r2SCAN+U predicts that ScV2O4 (space group I41/amd, no. 141) has a net magnetization of 0.00 μB per atom.